compound & space group & system & functional & remark & defect formation energy [eV] \\
\hline
LiZnBO3 & P-1 & neutral Li interstitial, 48-atom cell, from the pure elements & HSE06 & doubtful: it includes the strain energy of another functional's geometry & 1.4 \\
H2Cd2O3 & - & neutral O vacancy (6-fold site) in a sheet, 28-atom cell, from the pure elements & MACE-MPA-0 (machine-learned potential) & - & 2.9 \\
Ti2Pt2Pd & P4/mbm & H_{i}^{0}, relative to the pure elements, supercell of 30 atoms & rMS-RPBEl & doubtful: it includes the strain energy of another functional's geometry & 0.3 \\
Sc3TaPt12 & P4/mmm & v_{Pt}^{0} (site 1 of 5), relative to the pure elements, supercell of 32 atoms & r2SCAN & - & 2.3 \\
AgCu2Al & P4mm & v_{Cu}^{0} (8-fold site), relative to the pure elements, supercell of 32 atoms & BEEF-vdW & doubtful: it includes the strain energy of another functional's geometry & 0.6 \\
LaAu6Si2 & P4/mmm & La_{i}^{0}, relative to the pure elements, supercell of 36 atoms & HSE06 & doubtful: it includes the strain energy of another functional's geometry & 2.3 \\
PtAu7 & Fm-3m & neutral Au-on-Pt antisite, 32-atom cell, Au-rich & r2SCAN & - & 0.0 \\
CdZn2S2Se & P6_3mc & v_{S}^{0} (next to 4 Zn), relative to the pure elements, supercell of 48 atoms & PET-OMat-S+D3(BJ) (machine-learned potential) & - & 3.7 \\
K4CdCl6 & R-3c & Cd_{i}^{0}, relative to the pure elements, supercell of 44 atoms & r2SCAN & - & 2.2 \\
Ca3AsP2 & P-62m & As_{i}^{0}, relative to the pure elements, supercell of 36 atoms & r2SCAN+rVV10 & doubtful: it includes the strain energy of another functional's geometry & 1.3 \\
Ag6Cu & R-3 & Ne_{i}^{0}, Cu-rich limit, 28-atom supercell & r2SCAN & - & 3.8 \\
FePt4Ni4 & I4/mmm & v_{Ni}^{0}, relative to the pure elements, supercell of 27 atoms & r2SCAN & - & 1.6 \\
LaIrSb & P31m & v_{Ir}^{0} (next to 6 La and 3 Sb), relative to the pure elements, supercell of 27 atoms & HSE06 & doubtful: it includes the strain energy of another functional's geometry & 0.5 \\
ordered MgIn0.5Al1.5O4 & C2/m & v_{Al}^{0} (6-fold site), relative to the pure elements, supercell of 28 atoms & r2SCAN & - & 12.5 \\
Al7P4As3 & Cm & As_{Al}^{0} (site 2 of 7), relative to the pure elements, supercell of 42 atoms & vdW-DF2 & doubtful: it includes the strain energy of another functional's geometry & 3.2 \\
Y8CP3Se3 & R-3m & C_{i}^{0}, relative to the pure elements, supercell of 30 atoms & SCAN+rVV10 & doubtful: it includes the strain energy of another functional's geometry & -0.5 \\
Ge5Si2 & Cm & v_{Si}^{0} (site 2 of 4), Ge-rich limit, 42-atom supercell & PBEsol & doubtful & 2.4 \\
Cr5S8 & C2/m & v_{Cr}^{0} (site 3 of 3), Cr-rich limit, 26-atom supercell & PET-OMat-S (machine-learned potential) & not the ground state & 3.0 \\
Nb2WCrC2 & P4mm & v_{Cr}^{0}, relative to the pure elements, supercell of 24 atoms & PBEsol & - & 2.7 \\
WMo2VTe8 & P3m1 & Va_{Te}^{0} (site 6 of 8), relative to the pure elements, supercell of 36 atoms & GAM & doubtful: it includes the strain energy of another functional's geometry & -0.5 \\
ordered Ga0.75Al0.25N & Fmm2 & O_{i}^{0}, relative to the pure elements, supercell of 32 atoms & MACE-MPA-0 (machine-learned potential) & - & 1.3 \\
Sr2Zn3Ga5 & P-4m2 & neutral Sr vacancy, 30-atom cell, from the pure elements & r2SCAN & - & 3.3 \\
VMo2NbO8 & Cmmm & Va_{O}^{0} (next to 1 Mo, 1 Nb and 1 V), relative to the pure elements, supercell of 24 atoms & PBEsol & not the ground state; doubtful & 5.5 \\
Hf3SnSSe7 & P3m1 & neutral Sn-on-Hf antisite (site 3 of 3), 36-atom cell, from the pure elements & HSE06+D3(BJ) & doubtful: it includes the strain energy of another functional's geometry & 3.7 \\
Sc8C3N & R-3m & v_{Sc}^{0} (next to 2 C and 1 N), relative to the pure elements, supercell of 24 atoms & r2SCAN & - & 3.9 \\
Rb3RhF6 & P-1 & v_{Rb}^{0} (7-fold site), relative to the pure elements, supercell of 30 atoms & r2SCAN & - & 3.8 \\
MoIr2Al8 & Immm & neutral Mo vacancy, 44-atom cell, from the pure elements & r2SCAN & - & 1.2 \\
ordered GeS0.125Se0.875 & Cm & Cu_{i}^{0}, relative to the pure elements, supercell of 32 atoms & SG4 & doubtful: it includes the strain energy of another functional's geometry & 0.9 \\
AgCuGa & P-6m2 & Ag_{Cu}^{0}, relative to the pure elements, supercell of 36 atoms & r2SCAN & - & 0.1 \\
SrAsH & R3m & v_{Sr}^{0}, relative to the pure elements, supercell of 36 atoms & r2SCAN & - & 5.3 \\
InGaAl2P4 & I-4 & neutral In interstitial, 32-atom cell, from the pure elements & r2SCAN & - & 5.3 \\
Ta5VCN5 & P3m1 & Va_{Ta}^{0} (site 2 of 5), relative to the pure elements, supercell of 48 atoms & r2SCAN & - & 3.7 \\